Formula & Symmetry & Case & Functional & Seebeck coefficient with 10¹⁹ electrons per cm³ at 300 K from the bands alone [μV/K] & Conductivity mass with 10¹⁹ electrons per cm³ at 300 K [mₑ] & Complexity factor with 10¹⁹ electrons per cm³ at 300 K & Peak power factor with electrons at 300 K for 10 fs [μW/(cm K²)] & Peak power factor with electrons at 300 K for 10 fs along the best axis [μW/(cm K²)] & Ratio of the best axis's peak power factor with electrons at 300 K to the worst axis's at that doping \\
\hline
InGa$_{12}$AlN$_{14}$ & Pmm2 & temperature: 300, bands: hse06, doping: 19 & Boltzmann transport at a constant relaxation time (r2SCAN's bands fitted to HSE06's, with spin-orbit coupling) & -124 & 0.24 & 0.9 & 1.8 & 2.1 & 2.0 \\